| Crystal | Space group | Case | Theory | Remark | E_vac − EF [eV] |
|---|---|---|---|---|---|
| monoclinic Ga2Pt7Ba3(100) surface | #12 | slab thickness = 13.8 Å | DFT (PBEsol) | - | 3.48 |
| BaRh2Zn | R3m | (11-20) surface, 8.7 Å film | r²SCAN+SOC | - | 3.19 |
| orthorhombic Ga2CoZr(001) surface | #63 | slab thickness = 9.5 Å | DFT-LDA | - | 4.48 |
| As2S2Se | - | Pb substituting for As (site 2 of 2) in a sheet, substituted fraction x = 1/8 | DFT (PBEsol) | doubtful | 5.67 |
| orthorhombic Ga2IrSc(110) surface | #63 | slab thickness = 11.5 Å | rev-vdW-DF2 | - | 3.75 |
| tetragonal Ir2UGe2(100) surface | #129 | slab thickness = 4.1 Å | r2SCAN meta-GGA | not the ground state; doubtful | 3.78 |
| SrCa2Ga2 | I4/mmm | (100) surface, 9.7 Å film | vdW-DF | - | 1.63 |
| Pd6Ge2Sb | P-62m | (10-10) surface, 12.3 Å film | DFT (PBEsol) | - | 4.75 |